Crystal  Symmetry  Case  Method  Remark  Result
TiSnS3Se  P3m1  -  DFT-LDA  -  cell volume per atom 20.3 Å^3/atom
Zn5CdS4Se2  P3m1, trigonal  -  GGA-PBE  without LO-TO splitting  top zone-centre optical mode 324 cm-1
MoWS4  -  sheet  GGA-PBE  -  directional harmonic mean hole mass ⟨1/m_h*⟩⁻¹ 0.488 m0
SrSeS  Cc, monoclinic  -  PBE+D3(BJ)  -  theoretical minimum direct band gap 0.864 eV